DFT results

K2Na3OsO6 (space group C2/m, monoclinic), 189Os Mössbauer spectroscopy by r²SCAN → e²qQ for Os 10.92 mm/s, osmium electric field gradient (Vzz) 15.3 ×10²¹ V/m², EFG asymmetry parameter η at the Os site 0.42
BaBi(PO4)2 (space group P-3, trigonal) by r2SCAN shifted to the HSE06 gap → long-wavelength birefringence 0.301, Δn at 589 nm 0.573, direct optical absorption onset E_onset at 1 μm⁻¹ 1.13 eV
BaZrO3 (space group R-3c, rhombohedral), vanadium atom occupying a Zr lattice site by r2SCAN with HSE06 band edges → emission FWHM at room temperature for hole capture in charge state 0 0.65 eV
VIr2Zn (space group P4/mmm, tetragonal), 193Ir Mössbauer spectroscopy by r²SCAN → Ir quadrupole splitting 2.77 mm/s, iridium electric field gradient (Vzz) 18.0 ×10²¹ V/m², EFG asymmetry parameter η at the Ir site 0.00